BiSbGa2Te6, sheet by PBE (remark: doubtful) => electron affinity (EA) 4.53 eV
MnCdCl4, sheet, on the lattice of MgCdCl4 by PBEsol => electron affinity (EA) 4.39 eV
ClINi, nanosheet by PBEsol (remark: doubtful) => electron affinity (EA) 5.91 eV
GeSe, nanosheet, uniaxial ΔL/L0 = +2% along the in-plane direction orthogonal to a shortest lattice vector by LDA => electron affinity (EA) 3.68 eV
SnGeSb4Te8, sheet by HSE06 (remark: doubtful) => electron affinity (EA) 4.98 eV
ordered W0.5Mo0.5O3, nanosheet, +0.75% in-plane biaxial strain by PBEsol+U (remark: doubtful) => electron affinity (EA) 7.48 eV
ordered ZrS0.25Se1.75, nanosheet by HSE06@PBE => electron affinity (EA) 4.72 eV
Sc2SeTe2, sheet, +3% uniaxial strain in its plane, at right angles to a shortest lattice vector, other dimensions held by PBEsol => electron affinity (EA) 4.71 eV
BiSbTe3, nanosheet by PBE+D3 => electron affinity (EA) 4.28 eV
Br6Mg2Sn, nanosheet by PBE => electron affinity (EA) 3.26 eV
ordered AlTe0.5Se0.25S0.25, nanosheet by HSE06 (remark: doubtful: differences from other cells or methods may come from unequal k-meshes, smearings or other settings) => electron affinity (EA) 3.65 eV
ordered WS1.5Se0.5, nanosheet, uniaxial strain of +1.5% parallel to the shortest primitive vector, no Poisson relaxation by PW91 (remark: doubtful) => electron affinity (EA) 3.67 eV
Bi2Se2Te, sheet, +0.75% biaxial strain in its plane by PBE+D3(BJ) => electron affinity (EA) 4.85 eV
TiZr2S6, sheet, +2.4% uniaxial strain in its plane, at right angles to a shortest lattice vector, other dimensions held by HSE03 => electron affinity (EA) 5.35 eV
P, nanosheet, -0.8% in-plane biaxial strain by revPBE => electron affinity (EA) 4.07 eV
ordered GeS0.5Se0.5, nanosheet by PBEsol => electron affinity (EA) 3.27 eV